First-principles data

compound, symmetry, theory, result
Sc2NiZnSi2, "Pmm2, orthorhombic", DFT-r2SCAN, mass density 4.737 g cm⁻³; average nearest-neighbour interatomic distance 2.465 Å; cell parameter a 3.345 Å; unit-cell parameter b 4.036 Å; unit cell dimension c 7.016 Å; mean Sc-site bond distance (CN = 12) 2.872 Å
TiPt3S6Se2, "P3m1, trigonal", r²SCAN+D3(BJ), mass density 6.907 g cm⁻³; average nearest-neighbour interatomic distance 2.422 Å; cell parameter a 3.558 Å; unit cell dimension c 21.56 Å; mean Ti-site bond distance (CN = 6) 2.454 Å